Simulation summary

We ran r²SCAN on YbAlPO [Pmc21] and found that its effective mass of electrons along the crystallographic c axis is 0.21 m_0, its effective mass of electrons along the crystallographic b axis is 0.31 m_0 and its electron mass parallel to the a-axis is 1.2 m_0.

When SrPtZn2 [Pnma] is calculated with r²SCAN, the DOS at EF is 0.35 per eV per atom.

We ran r2SCAN+rVV10 on NaGaTe2 [I4/mcm] and found that its m*_DOS (electrons) is 0.22 m_0, its 300 K effective density of conduction-band states NC is 2.7e+18 cm^-3, its energy difference between the first and second conduction bands is 2.78 eV, its hole effective mass mh* is 0.53 m_0, its valence-band density-of-states effective mass is 1.5 m_0 and its effective density of states at the valence band edge at room temperature is 4.5e+19 cm^-3.

We ran r2SCAN+rVV10 on C12H9Cl2N5OZn2 [C2/c] and found that its bulk modulus B is 22 GPa.

We ran r²SCAN on Nb2V3Mo3 [Immm] and found that its energy width ΔE of the hyperbolic window is 0.00 eV and its average interband ε₂ between 800 and 2500 nm is 47.

When NaTlPu2Cl8 [P2/m] is calculated with r2SCAN+U, the average Bader volume of Na is 10.0 Å3, the average Bader volume of Tl is 32.0 Å3, the average Bader volume of Pu is 21.1 Å3 and the average Bader volume of Cl is 35.8 Å3.

When CuNbO3 [P21/c] is calculated with r²SCAN, the bulk modulus B is 180 GPa.

We ran r²SCAN on SrCa2Ag2Sn2 [R-3m] and found that its real dielectric function ε1(633 nm) is 18 and its imaginary dielectric function ε2(633 nm) is 23.

When C19H18FNO [P21] is calculated with r2SCAN+rVV10, the mean atoms-in-molecules (AIM) charge on C is 0.10 e, the mean atoms-in-molecules (AIM) charge on H is 0.07 e, the mean atoms-in-molecules (AIM) charge on O is -1.23 e, the mean atoms-in-molecules (AIM) charge on N is -1.30 e and the mean atoms-in-molecules (AIM) charge on F is -0.67 e.

When Ag3Zn2Ga [Cmcm] is calculated with r²SCAN, the 4d-projected local density of states at the Fermi level per eV per silver atom is 0.043, the 3d-projected local density of states at the Fermi level per eV per zinc atom is 0.007, the 4s-projected local density of states at the Fermi level per eV per gallium atom is 0.11 and the 4p-projected local density of states at the Fermi level per eV per gallium atom is 0.32.

We ran r²SCAN on Mg4Ni2In3 [C2/m] and found that its stiffness matrix element C46 is -10.2 GPa.

When K2CdSnCl6 [R3] is calculated with r2SCAN+rVV10, the mean atoms-in-molecules (AIM) charge on K is 0.88 e, the mean atoms-in-molecules (AIM) charge on Cd is 1.22 e, the mean atoms-in-molecules (AIM) charge on Sn is 1.36 e and the mean atoms-in-molecules (AIM) charge on Cl is -0.72 e.

We ran r²SCAN on the 99Ru Mössbauer spectrum of Nb4Ru [C2/m] and found that its Ru Mössbauer shift δ (w.r.t. Ru metal) is 0.02 mm/s, its quadrupolar coupling constant at the Ru nucleus is -0.10 mm/s, its electric field gradient Vzz at Ru is -1.34 ×10²¹ V/m² and its Ru-site field-gradient asymmetry parameter is 0.60.

We ran r2SCAN+U+rVV10 on TlAgMnBr5 [C2/c] and found that its DOS at the Fermi level (SOC included) is 0.30 per eV per atom.

We ran r²SCAN on Na4Pu3MoN8 [Cm] and found that its minimum Mo–N interatomic distance is 1.83 angstrom, its minimum Pu–N interatomic distance is 2.13 angstrom and its minimum Na–N interatomic distance is 2.43 angstrom.

When Zr3S4 [P-1] is calculated with r²SCAN, the 4d-projected local density of states at the Fermi level per eV per zirconium atom is 0.65 and the 3p-projected local density of states at the Fermi level per eV per sulfur atom is 0.063.